{"compound": "HfPd5Al", "space_group": "P4/mmm", "method": "GGA-PBEsol", "elastic constant C33 [GPa]": 245.2, "elastic constant C44 [GPa]": 84.28, "Poisson's ratio (Hill average)": 0.314}
{"compound": "tetragonal TaNi7As2", "space_group": "#139", "method": "GGA-PBEsol", "elastic constant C33 [GPa]": 226.4, "elastic constant C44 [GPa]": 96.31, "Poisson's ratio (Hill average)": 0.365, "longitudinal speed of sound in a polycrystal [km/s]": 5.245, "transverse speed of sound in a polycrystal [km/s]": 2.421, "elastic Debye temperature [K]": 348.5}
{"compound": "tetragonal NbNi4P2", "space_group": "#136", "method": "GGA-PBEsol", "elastic constant C33 [GPa]": 346.7, "elastic constant C44 [GPa]": 116.2, "Poisson's ratio (Hill average)": 0.320, "longitudinal speed of sound in a polycrystal [km/s]": 6.755, "transverse speed of sound in a polycrystal [km/s]": 3.478, "elastic Debye temperature [K]": 514.4}
{"compound": "tetragonal Ti3CN2", "space_group": "#129", "method": "GGA-PBEsol", "elastic constant C33 [GPa]": 606.9, "elastic constant C44 [GPa]": 184.4, "Poisson's ratio (Hill average)": 0.214, "longitudinal speed of sound in a polycrystal [km/s]": 10.26, "transverse speed of sound in a polycrystal [km/s]": 6.189, "elastic Debye temperature [K]": 962.4}
{"compound": "tetragonal TiNb2CN2", "space_group": "#139", "method": "GGA-PBEsol", "elastic constant C33 [GPa]": 519.8, "elastic constant C44 [GPa]": 125.4, "Poisson's ratio (Hill average)": 0.264, "longitudinal speed of sound in a polycrystal [km/s]": 8.412, "transverse speed of sound in a polycrystal [km/s]": 4.763, "elastic Debye temperature [K]": 722.9}
{"compound": "hexagonal Zr3PtCu2Al3", "space_group": "#189", "method": "GGA-PBEsol", "elastic constant C33 [GPa]": 218.4, "elastic constant C44 [GPa]": 103.3, "Poisson's ratio (Hill average)": 0.272, "longitudinal speed of sound in a polycrystal [km/s]": 5.726, "transverse speed of sound in a polycrystal [km/s]": 3.205, "elastic Debye temperature [K]": 416.2}
{"compound": "rhombohedral ZnInAsTe", "space_group": "#160", "method": "GGA-PBEsol", "elastic constant C33 [GPa]": 96.51, "elastic constant C44 [GPa]": 20.59, "Poisson's ratio (Hill average)": 0.297, "longitudinal speed of sound in a polycrystal [km/s]": 3.881, "transverse speed of sound in a polycrystal [km/s]": 2.086, "elastic Debye temperature [K]": 228.0}
{"compound": "trigonal BeS", "space_group": "#164", "method": "r²SCAN+D3(BJ)", "elastic constant C33 [GPa]": 39.75, "elastic constant C44 [GPa]": 6.69, "Poisson's ratio (Hill average)": 0.261}
{"compound": "Ir2Cu3Al3", "space_group": "P3m1", "method": "GGA-PBEsol", "elastic constant C33 [GPa]": 295.4, "elastic constant C44 [GPa]": 17.27, "Poisson's ratio (Hill average)": 0.381, "longitudinal speed of sound in a polycrystal [km/s]": 4.785, "transverse speed of sound in a polycrystal [km/s]": 2.099, "elastic Debye temperature [K]": 291.7}
{"compound": "tetragonal LaRhPdGa2", "space_group": "#129", "method": "GGA-PBEsol", "elastic constant C33 [GPa]": 159.8, "elastic constant C44 [GPa]": 32.11, "Poisson's ratio (Hill average)": 0.378, "longitudinal speed of sound in a polycrystal [km/s]": 4.323, "transverse speed of sound in a polycrystal [km/s]": 1.917, "elastic Debye temperature [K]": 242.5}
{"compound": "HfZr4Zn5", "space_group": "P4/mmm", "method": "GGA-PBEsol", "elastic constant C33 [GPa]": 158.8, "elastic constant C44 [GPa]": 79.98, "Poisson's ratio (Hill average)": 0.308, "longitudinal speed of sound in a polycrystal [km/s]": 4.842, "transverse speed of sound in a polycrystal [km/s]": 2.550, "elastic Debye temperature [K]": 325.6}
{"compound": "tetragonal Pd2ZrSi2", "space_group": "#139", "method": "r²SCAN", "elastic constant C33 [GPa]": 277.7, "elastic constant C44 [GPa]": 66.85, "Poisson's ratio (Hill average)": 0.341, "longitudinal speed of sound in a polycrystal [km/s]": 5.804, "transverse speed of sound in a polycrystal [km/s]": 2.854, "elastic Debye temperature [K]": 380.3}
{"compound": "rhombohedral KNaHg2Br6", "space_group": "#148", "method": "GGA-PBEsol", "elastic constant C33 [GPa]": 15.40, "elastic constant C44 [GPa]": 3.63, "Poisson's ratio (Hill average)": 0.315, "longitudinal speed of sound in a polycrystal [km/s]": 1.982, "transverse speed of sound in a polycrystal [km/s]": 1.029, "elastic Debye temperature [K]": 105.1}
{"compound": "tetragonal Nb2MoSi2", "space_group": "#127", "method": "r²SCAN", "elastic constant C33 [GPa]": 308.7, "elastic constant C44 [GPa]": 154.9, "Poisson's ratio (Hill average)": 0.249, "longitudinal speed of sound in a polycrystal [km/s]": 7.305, "transverse speed of sound in a polycrystal [km/s]": 4.225, "elastic Debye temperature [K]": 562.2}
{"compound": "HfTe", "space_group": "P4/nmm", "method": "rev-vdW-DF2", "elastic constant C33 [GPa]": 38.06, "elastic constant C44 [GPa]": 28.04, "Poisson's ratio (Hill average)": 0.224}
{"compound": "tetragonal MgPt4Zn2Ge", "space_group": "#123", "method": "GGA-PBEsol", "elastic constant C33 [GPa]": 240.7, "elastic constant C44 [GPa]": 67.88, "Poisson's ratio (Hill average)": 0.335}
{"compound": "tetragonal Rh2ZnIn2", "space_group": "#127", "method": "GGA-PBEsol", "elastic constant C33 [GPa]": 196.6, "elastic constant C44 [GPa]": 67.24, "Poisson's ratio (Hill average)": 0.348, "longitudinal speed of sound in a polycrystal [km/s]": 4.624, "transverse speed of sound in a polycrystal [km/s]": 2.232, "elastic Debye temperature [K]": 290.9}
{"compound": "tetragonal BaAgCuSb2", "space_group": "#129", "method": "GGA-PBEsol", "elastic constant C33 [GPa]": 96.06, "elastic constant C44 [GPa]": 35.82, "Poisson's ratio (Hill average)": 0.309, "longitudinal speed of sound in a polycrystal [km/s]": 3.703, "transverse speed of sound in a polycrystal [km/s]": 1.947, "elastic Debye temperature [K]": 224.2}
{"compound": "tetragonal Ti4MoIr3", "space_group": "#139", "method": "GGA-PBEsol", "elastic constant C33 [GPa]": 402.9, "elastic constant C44 [GPa]": 100.5, "Poisson's ratio (Hill average)": 0.342, "longitudinal speed of sound in a polycrystal [km/s]": 5.334, "transverse speed of sound in a polycrystal [km/s]": 2.612, "elastic Debye temperature [K]": 357.0}
{"compound": "hexagonal Ti4SiC2S", "space_group": "#187", "method": "GGA-PBEsol", "elastic constant C33 [GPa]": 358.4, "elastic constant C44 [GPa]": 166.2, "Poisson's ratio (Hill average)": 0.200, "longitudinal speed of sound in a polycrystal [km/s]": 8.930, "transverse speed of sound in a polycrystal [km/s]": 5.469, "elastic Debye temperature [K]": 777.4}
{"compound": "Mg3Sc4Ru", "space_group": "P4/mmm", "method": "GGA-PBEsol", "elastic constant C33 [GPa]": 63.72, "elastic constant C44 [GPa]": 52.29, "Poisson's ratio (Hill average)": 0.263, "longitudinal speed of sound in a polycrystal [km/s]": 5.562, "transverse speed of sound in a polycrystal [km/s]": 3.154, "elastic Debye temperature [K]": 377.1}
{"compound": "rhombohedral Ca2Pd3Si", "space_group": "#166", "method": "GGA-PBEsol", "elastic constant C33 [GPa]": 199.1, "elastic constant C44 [GPa]": 26.14, "Poisson's ratio (Hill average)": 0.324}
{"compound": "tetragonal MgAg2I4", "space_group": "#121", "method": "GGA-PBEsol", "elastic constant C33 [GPa]": 17.73, "elastic constant C44 [GPa]": 9.08, "highest zone-centre vibration of the computed cell [cm⁻¹]": 253.6, "Poisson's ratio (Hill average)": 0.319, "longitudinal speed of sound in a polycrystal [km/s]": 2.093, "transverse speed of sound in a polycrystal [km/s]": 1.080}
{"compound": "La6IrTe2", "space_group": "P-62m", "method": "HSE06", "elastic constant C33 [GPa]": 92.65, "elastic constant C44 [GPa]": 33.09, "Poisson's ratio (Hill average)": 0.276, "longitudinal speed of sound in a polycrystal [km/s]": 3.388, "transverse speed of sound in a polycrystal [km/s]": 1.885, "elastic Debye temperature [K]": 199.5}